Calculated properties

1. As DB [one Al, one Ga, one In back-bonded] near the Al2O3/As-terminated In0.5Ga0.5As(001) interface, 1.1 Å into the In0.5Ga0.5As from interface 1, the upper As-terminated (001) face of In0.5Ga0.5As against Al2O3, total charge 0, reaction: As-H + H2O → As-OH + H2: HISS (remark: one path at one site in one model; an end point may not be fully relaxed; may include a change elsewhere in the stack; more than one step, with one saddle converged; the path dips below its end; not checked against measurements) reverse barrier 0.54 eV
2. O vacancy in the vicinity of the a-SiO2/a-Hf0.5Zr0.5O2 interface, 0.3 Å into the amorphous Hf0.5Zr0.5O2 from interface 1, total charge 0, reaction: the O vacancy + H2 → 2 H on its cations: HISS (remark: one path at one site in one model; the H2 is bound to the site; not checked against measurements) reverse barrier 1.48 eV
3. Ta(110) whose terrace holds 4.9 Cl atoms per nm², etch step *TaCl2 + *Cl → TaCl3(g) (the Ta is an adatom, and takes Cl from the terrace), 1.23 nm² surface cell: r2SCAN+rVV10 (remark: not checked against measurements; a higher saddle may lie on the way; the product is barely a minimum) reverse barrier (from the adsorbed products) 0.03 eV
4. a-SiO2 surface, OH coverage 4.1 nm⁻², etch step (*O)2Si(OH)2 + H2O(g) → (*O)Si(OH)3 + *OH (H2O breaking the Si-O back bond), Si site with initial Si–O bond lengths of 1.60, 1.63, 1.64 and 1.64 Å, cell area 1.45 nm²: rev-vdW-DF2//r2SCAN+rVV10 (remark: r2SCAN+rVV10 missed its lab check on barriers; a higher saddle may lie on the way; one patch of a glass that a learned potential made; one site of one small amorphous model; the surface is metastable, as it has a lower form) reverse barrier 0.92 eV
5. a Ge dangling bond (backed by two Si and one Ge) near the interface of SiO2 on relaxed Si0.75Ge0.25(001), 0.9 Å into the Si0.75Ge0.25 from interface 1, total charge 0, reaction: Ge• + HF → Ge-F + H: LC-ωPBE (remark: one path at one site in one model; the released atom ends up bonded, not free; the products have a lower arrangement; not checked against measurements) reverse barrier 1.09 eV, reaction energy (final less initial state) 0.55 eV
6. oxygen vacancy near the GeO2/Ge(001) interface, 5.1 Å into the amorphous GeO2 from interface 2, total charge 0, reaction: Ge-Ge + a free H atom → Ge• + H-Ge, or a bridge of H: HISS (remark: one path at one site in one model; not checked against measurements) reverse barrier 2.40 eV
7. dimer-reconstructed Si(100)-(2×1) surface with each dimer atom capped by one H, etch step Cl(g) → Cl (on its neighbour Si), with the surface's Si-Si parted (the first reaction of Cl• near the Si-Si back bond of (*Si)2(*SiH)SiCl), 1.18 nm² surface cell: HSE06-D3(BJ)//r2SCAN+rVV10 (remark: this method missed its lab check on barriers; a barrierless path may exist; another bond may react more easily; its electronic state is in doubt; semilocal DFT tends to lower or remove radicals' barriers; the etchant has already bound at the start; the path was followed in a higher electronic state; the saddle covers only part of the step; the saddle may be that of another motion) reverse barrier 0.50 eV
8. hydroxylated wz-ZnO(0001) with 5.6 bridging OH per nm², etch step *Zn + *OH + HF(g) + NH3(g) → *Zn-F + H2O(g) + NH3(g) (HF turning OH into H2O, with NH3 as the proton's relay), 1.08 nm² surface cell: RPBE//r2SCAN+rVV10 (remark: not checked against measurements; a higher saddle may lie on the way; a lower path may exist; the polar slab has an unscreened field; the saddle covers only a later part of the step; the saddle covers only part of the step) reverse barrier (from the adsorbed products) 0.36 eV
9. NH2/OH/NH-terminated a-Si2N2O (1.7, 3.4 and 3.4 groups/nm², respectively), etch step (*N)(*O)2Si(NH2) + HF(g) + NH3(g) → (*N)(*O)SiF(NH2) + *OH + NH3(g) (HF breaking the Si-O back bond, with NH3 as the proton's relay), at the silicon atom that originally has 1.63 and 1.64 Å Si-O bonds and 1.71 and 1.72 Å Si-N bonds, losing the 1.63 Å bond, 1.18 nm² per cell: RPBE//r2SCAN+rVV10 (remark: r2SCAN+rVV10 missed its lab check on barriers; a higher saddle may lie on the way; its edge-sharing tetrahedra may be unusually reactive; one patch of a glass that a learned potential made; one site of one small amorphous model; the saddle covers only a later part of the step; the saddle covers only part of the step; the surface is metastable, as it has a lower form) reverse barrier (from the adsorbed products) 0.79 eV
10. SiO2 on (001) silicon, Si dangling bond (backed by three Si, a centre of the Pb family) near the interface, 0.9 Å into the Si from interface 1, total charge 0, reaction: Si-H + H2O → Si-OH + H2: r²SCAN (remark: one path at one site in one model; not checked against measurements) reverse barrier 1.98 eV
11. NH2/NH-terminated a-Si3N4 (4.3 NH2 nm⁻², 4.3 NH nm⁻²), etch step (*N)3Si(NH2) + HF(g) + H2O(g) → (*N)2SiF(NH2) + *NH + H2O(g) (HF breaking the Si-N back bond, with H2O as the proton's relay), Si site with initial Si-N bond lengths of 1.73, 1.73, 1.79 and 1.79 Å, cleavage of the 1.79 Å bond, 1.16 nm² surface cell: r2SCAN+rVV10 (remark: this method missed its lab check on barriers; a higher saddle may lie on the way; a lower path may exist; its edge-sharing tetrahedra may be unusually reactive; one patch of a glass that a learned potential made; one site of one small amorphous model; the product has a lower form; the surface is metastable, as it has a lower form) reverse barrier (from the adsorbed products) 0.66 eV
12. a Ge dangling bond (backed by two Ge and one O) near the interface of Al2O3 on Ge(001), 0.9 Å into the Ge from interface 1, the upper (001) face of Ge against Al2O3, total charge -1, reaction: Ge-H + H in a bond of the channel → bare Ge + H2: r²SCAN (remark: one path at one site in one model; not checked against measurements) reverse barrier 1.65 eV
13. dimer-reconstructed Ge(100)-(2×1) surface with each dimer atom capped by one F, etch step (*Ge)GeF3 + Br(g) → *Ge• + GeBrF3(g) (Br• breaking the last Ge-Ge back bond; once the site has reacted with 2 F2), 1.28 nm² surface cell: HSE06-D3(BJ)//r2SCAN+rVV10 (remark: this method missed its lab check on barriers; a barrierless path may exist; any barrier to the etchant's arrival is left out; its electronic state is in doubt; other bonds change too; semilocal DFT tends to lower or remove radicals' barriers; the saddle covers only a later part of the step; the saddle covers only part of the step) reverse barrier (from the adsorbed products) 0.52 eV
14. bare In0.5Ga0.5As(110), etch step *Ga + *AsH2 + HF(g) → *Ga-F + AsH3(g) (HF turning AsH2 into AsH3, with its F going to Ga; once the site has reacted with 2 HF), 1.46 nm² cell: RPBE//r2SCAN+rVV10 (remark: not checked against measurements; a higher saddle may lie on the way; the alloy is an ordered stand-in; the saddle covers only a later part of the step; the saddle covers only part of the step) reverse barrier (from the adsorbed products) 0.14 eV
15. twofold-coordinated O with a dangling bond (bonded to two Al) near the a-Al2O3/monolayer-MoS2 interface, 1.6 Å into the amorphous Al2O3 from interface 1, total charge 0, reaction: O-H + H′2 → O-H′ + HH′: RPBE (remark: one path at one site in one model; an end point may not be fully relaxed; more than one step, with one saddle converged; not checked against measurements) reverse barrier 1.48 eV
16. SiO2/Si0.5Ge0.5(001) strained to Si, Si dangling bond (backed by two Si and one Ge, a centre of the Pb family) near the interface, 0.9 Å into the Si0.5Ge0.5 from interface 1, total charge 0, reaction: Si• + HF → Si-F + H: r²SCAN (remark: one path at one site in one model; the released atom ends up bonded, not free; an end point may not be fully relaxed; more than one step, with one saddle converged; the path dips below its end; not checked against measurements) reverse barrier 1.38 eV
17. V_O near the interface of orthorhombic Hf0.5Zr0.5O2 with its (100) face on amorphous Al2O3, 2.3 Å into the amorphous Al2O3 from interface 1, total charge +1, reaction: H in the O vacancy → the vacancy + H on a nearby anion: HISS (remark: one path at one site in one model; the products have a lower arrangement; not checked against measurements) reverse barrier 1.08 eV, reaction energy (final less initial state) 2.59 eV
18. an O vacancy near the interface of orthorhombic HfO2(100) on amorphous Al2O3, 0.7 Å into the amorphous Al2O3 from interface 1, total charge +1, reaction: H in the O vacancy → the vacancy + H on a nearby anion: HSE (remark: one path at one site in one model; an end point may not be fully relaxed; the path dips below its end; the products have a lower arrangement; not checked against measurements) reverse barrier 0.07 eV, reaction energy (final less initial state) 3.46 eV
19. near-interface trivalent silicon (two Si back bonds, one O back bond), HfO2 on Si(001), 0.4 Å into the Si from interface 1, the upper (001) face of Si against HfO2, total charge 0, reaction: Si-H + H′2 → Si-H′ + HH′: r²SCAN (remark: one path at one site in one model; the products have a lower arrangement; the same calculation in HSE06 missed its lab check) reverse barrier 1.89 eV, reaction energy (final less initial state) 0.16 eV
20. InN(0001)-(2×2)-In_ad, clean surface, reaction H2(g) → H* + H* (dissociative adsorption; H goes to the In adatom and H to the In rest atom) at an adatom and the nearest rest atom (bare In and bare In), 1.30 nm² surface cell: RPBE//r2SCAN+rVV10 (remark: r2SCAN+rVV10 missed its lab check on barriers; its electronic state is in doubt; the path was followed in a higher electronic state) reverse barrier 1.08 eV
21. clean (2×2)-reconstructed GaAs(111)B surface, reaction SiH4(g) → SiH3* + H* (dissociative adsorption) at two atoms of one trimer (bare As and bare As), 1.66 nm² surface cell: r2SCAN+rVV10 (remark: this method missed its lab check on barriers; a lower path may exist; other bonds change too) reverse barrier 0.49 eV
22. clean AlAs(001) with a c(4×4)β surface reconstruction, reaction SiH4(g) → SiH3* + H* (dissociative adsorption) at the two atoms of one dimer (bare As and bare As), the block's centre dimer, cell area 1.28 nm²: r2SCAN+rVV10 (remark: this method missed its lab check on barriers; other bonds change too) reverse barrier 0.69 eV
23. Ge dangling bond back-bonded to three Ge atoms near the HfO2/Ge(001) interface, 0.6 Å into the Ge from interface 1, the upper (001) face of Ge against HfO2, total charge 0, reaction: Ge-H → H in one of that atom's back bonds: HISS (remark: one path at one site in one model; the bonds that change differ from those named; not checked against measurements) reverse barrier 0.21 eV
24. bare InAs(110) facet, reaction Ti(NMe2)4 → Ti(NMe2)3* + NMe2* (dissociative adsorption), 1.57 nm² surface cell: ωB97M-V//r2SCAN+rVV10 (remark: r2SCAN+rVV10 missed its lab check on barriers; a higher saddle may lie on the way; the saddle covers only a later part of the step; the saddle covers only part of the step) reverse barrier 0.12 eV
25. otherwise clean In0.25Ga0.75N(10-10) surface, reaction Mg(C5H5)2(g) + NH2* → NH(MgC5H5)* + C5H6(g) (exchange with a surface group; the two bonds swap partners) at a surface Ga atom, N-H at a neighbouring site, 1.39 nm² periodic surface cell: HSE06-D3(BJ)//r2SCAN+rVV10 (remark: not checked against measurements; a higher saddle may lie on the way; a lower path may exist; crowded by its periodic images; one random arrangement of the alloy; the saddle covers only a later part of the step; the saddle covers only part of the step) reverse barrier (from the adsorbed products) 0.51 eV
26. bare β-Ga2O3(010), reaction H2 → H* + H* (dissociative adsorption), 1.37 nm² surface cell: ωB97M-V//r2SCAN+rVV10 (remark: r2SCAN+rVV10 missed its lab check on barriers; a product with both H on O may be much lower) reverse barrier 1.00 eV
27. bare GaN(10-10), reaction MoO2Cl2 → MoO2Cl* + Cl* (dissociative adsorption), 0.99 nm² cell: HSE06-D3(BJ)//r2SCAN+rVV10 (remark: r2SCAN+rVV10 missed its lab check on barriers; a higher saddle may lie on the way; the saddle covers only a later part of the step; the saddle covers only part of the step; the saddle may be that of another motion) reverse barrier 0.32 eV
28. Al2O3/Al0.25Ga0.75N(0001) interface with a nearby oxygen vacancy, 1.7 Å into the amorphous Al2O3 from interface 2, the N face, (000-1), of Al0.25Ga0.75N against Al2O3, total charge +1, reaction: H in the O vacancy → the vacancy + H on a nearby anion: HISS (remark: one path at one site in one model; a higher saddle may be missing; the products have a lower arrangement; not checked against measurements) reverse barrier 0.58 eV
29. near-interface N dangling bond back-bonded to two Si for Si2N2O on Si(001), 0.9 Å into the amorphous Si2N2O from interface 1, total charge +1, reaction: N-H → bare N + H in a nearby bond: HISS (remark: one path at one site in one model; the atom ends bonded to another, not bare; an end point may not be fully relaxed; not checked against measurements) reverse barrier 0.72 eV
30. clean W(110), reaction CoCp2 → Co(C5H5)* + C5H5* (dissociative adsorption), 1.13 nm² surface cell: r2SCAN+rVV10 (remark: this method missed its lab check on barriers; a higher saddle may lie on the way; the saddle covers only a later part of the step; the saddle covers only part of the step) reverse barrier 2.66 eV
31. O vacancy in the vicinity of the a-SiO2/a-HfO2 interface, 0.6 Å into the amorphous HfO2 from interface 2, total charge +2, reaction: H in the O vacancy + H on a nearby anion → the vacancy + H2: r²SCAN (remark: one path at one site in one model; may include a change elsewhere in the stack; an end point may not be fully relaxed; the products have a lower arrangement; not checked against measurements) reverse barrier 1.04 eV
32. Si4O5N2 on Si(001), Si dangling bond (backed by three Si, a model of the Pb1 centre) near the interface, 1.0 Å into the Si from interface 2, total charge +1, reaction: Si-H → H in one of that atom's back bonds: r²SCAN (remark: one path at one site in one model; the bonds that change differ from those named; the same calculation in HSE06 missed its lab check) reverse barrier 0.40 eV